DFT results

The recoil ejection of Ge from the surface of p(2×2)-reconstructed Ge(100) slab (initially adsorbate-free, tilted dimers) with O added at a surface density of 0.8 nm⁻² (kick along the outward normal to Ge, 2 Ge-Ge and 1 Ge-O bonds to the surface, 0.07 Å below the highest atom, 1.28 nm² cell at 0 K) was studied in DFT (r2SCAN) (remark: this method missed its lab check on differences between elements' cohesive energies), where its unrelaxed removal energy of neutral Ge (all atoms fixed) equals 5.76 eV.